Calculations on ordered Al₂Te₀.₅S₂.₅ [P1] with DFT-r2SCAN (remark: doubtful) yield a direction-averaged hole mass mh (harmonic mean) of 1.270 m_e.

With DFT-PBEsol, we obtain for Rb₃TaTe₂Po₂ [Fmm2] an electron band mass of 0.84 m_e.

Calculations on Hf5Ni [P4/mmm] (on the lattice of Hf5Pd) with DFT-PBEsol yield a density of states N(E) averaged over approximately EF ± 0.2 eV of 1.042 states/eV per atom.

Calculations on Ba2TiZrO6 [Amm2] with DFT-r2SCAN yield an E_form of -3.5 eV atom⁻¹.

With r2SCAN+SOC, we obtain for NaAgAsCl₆ [C2] a calculated band gap of 0.0 eV.

With HISS, we obtain for ZrNi5 [Cmmm] (+1.6% uniaxial strain along [010], other dimensions held) a calculated band gap of 0.0 eV. As measured, unstrained ZrNi5 (AuBe5 type, F-43m) has a band gap of 0 eV (a metal, no gap).

With SevenNet-0 (machine-learned potential), we obtain for KSrNb2O6 [P4/mmm] a shear modulus (VRH average) of 83.54 GPa, an isotropic Young's modulus in the Voigt–Reuss–Hill (VRH) scheme of 215.3 GPa, an elastic stiffness coefficient c11 of 276.3 GPa, an elastic stiffness coefficient c12 of 141.5 GPa, an elastic stiffness coefficient c13 of 88.35 GPa and an elastic stiffness coefficient c33 of 337.0 GPa.

With DFT-HSE06, we obtain for Ti₂AgCu [P4mm] a density of states N(E) averaged over approximately EF ± 0.4 eV of 0.444 states/eV per atom.

With RPA@r2SCAN, we obtain for AgZnSbO₄ [I4̄] an E_form of -1.1 eV atom⁻¹.

Calculations on Sr₂Ca₂Zn₂P₂BiSb [Cm] with DFT-PBEsol yield a shear modulus (VRH average) of 26.86 GPa, an isotropic Young's modulus in the Voigt–Reuss–Hill (VRH) scheme of 66.91 GPa, a νH of 0.246, a longitudinal acoustic velocity (polycrystalline average) of 3.995 km/s, a speed of sound (shear waves, polycrystal) of 2.320 km/s and a Debye temperature from elastic constants of 259.0 K.

Calculations on Sc₄SnC₂Se [P6̄m2] with DFT-r2SCAN yield an E_form of -1.1 eV atom⁻¹.

With DFT-PBEsol, we obtain for Rb₂SrSnPbSe₄ [Cm] a shear modulus (VRH average) of 9.88 GPa, an isotropic Young's modulus in the Voigt–Reuss–Hill (VRH) scheme of 25.54 GPa, a largest normal-mode wavenumber at the simulation cell's Brillouin-zone center of 201.6 cm^-1, a mixing energy relative to Rb₂SrSn₂Se₄ and Rb₂SrPb₂Se₄ in the C2/m structure of -0.274 meV atom⁻¹, a νH of 0.293 and a longitudinal acoustic velocity (polycrystalline average) of 2.586 km/s.

With DFT-r2SCAN, we obtain for CuAg₃Si₂Se₆ [P1] (at 1.5 GPa) a cell volume per atom of 23 Å^3/atom.

Calculations on AuLi₄ [I4/mmm] with DFT-r2SCAN yield an E_form of -0.3 eV atom⁻¹.

Calculations on LaNb₂Ru₃ [P4/mmm] with DFT-PBEsol yield a cell volume per atom of 17 Å^3/atom.

Calculations on Al₂TeSe₄ [I4/m] (at 1.5 GPa) with DFT-r2SCAN yield a unit-cell edge length a of 7.479 angstrom, a unit cell dimension c of 6.322 angstrom, a mass per unit volume of 4.672 g/cm³, a mean nearest-neighbor separation of 2.463 angstrom, a distance from tellurium to the closest atom in its first coordination shell of 2.826 angstrom and a longest Te bond length in the first coordination shell of 2.826 angstrom.

With DD-r2SCANH, we obtain for GaBiSbInO₆ [R3] (at 2 GPa) a calculated band gap of 4.8 eV.

With DFT-HSE06, we obtain for In2GeSTe2 [P3m1] a frequency of the lowest Γ-point optical mode (negative values denote imaginary frequencies) of 40.88 cm^-1.

Calculations on PbCl₂ [P2₁/m] with mBJ yield a calculated band gap of 4.5 eV. As measured, PbCl2 (orthorhombic, Pnma) has a band gap of 4.88 eV (298 K).

Calculations on RuRh4Al5 [P4/m] with MACE-MPA-0 (machine-learned potential) yield a frequency of the lowest Γ-point optical mode (negative values denote imaginary frequencies) of 123.6 cm^-1.

With PET-MAD-S 1.6 (machine-learned potential), we obtain for Al2InGaNSb3 [Amm2] an E_form of -0.1 eV atom⁻¹.

Calculations on ordered NaGaSe₁.₅Te₀.₅ [C2] with DFT-HSE06 yield a cell volume per atom of 28 Å^3/atom.

With DFT-HSE06, we obtain for BaAl₂O₄ [Ama2] a calculated band gap of 5.6 eV. In experiments on BaAl2O4 (P63), the band gap is 5.8 eV (approximate).

Calculations on RuCo₃Al₄ [P4/mmm] with DFT-PBEsol yield a cell volume per atom of 12 Å^3/atom.

With GFN1-xTB (tight binding), we obtain for Cu₄LiI₅ [R3̄m] a shear modulus (VRH average) of 27.68 GPa, an isotropic Young's modulus in the Voigt–Reuss–Hill (VRH) scheme of 72.18 GPa, an elastic stiffness coefficient c11 of 99.12 GPa, an elastic stiffness coefficient c12 of 43.05 GPa and an elastic stiffness coefficient c13 of 44.10 GPa.

Calculations on NaO [P6₃/mmc] with DFT-r2SCAN yield a unit-cell edge length a of 3.680 angstrom, a unit cell dimension c of 8.321 angstrom, a mass per unit volume of 2.654 g/cm³, a mean nearest-neighbor separation of 1.963 angstrom, a distance from oxygen to the closest atom in its first coordination shell of 1.548 angstrom and a longest O bond length in the first coordination shell of 1.548 angstrom. Measurements on NaO (P-62m) find a density of 2.61 g/cm³.

With B3LYP, we obtain for SrGeTeO₆ [P312] a calculated band gap of 5.3 eV.

Calculations on AuLi [P2₁3] (on the lattice of AuZn) with SG4 yield a density of states N(E) averaged over approximately EF ± 0.2 eV of 0.239 states/eV per atom.

With DFT-HSE06, we obtain for AlSiTe3 [C2/m] a calculated band gap of 1.7 eV.

With DFT-HSE06, we obtain for Sr2SeTe [P4/mmm] a calculated band gap of 2.7 eV.

Calculations on K₂Li₄LaAcAs₄ [C2/m] with DFT-PBEsol yield a B0 of 31 GPa.

Calculations on InTaO₄ [Cmmm] with SG4 yield a frequency of the lowest Γ-point optical mode (negative values denote imaginary frequencies) of 50.03 cm^-1.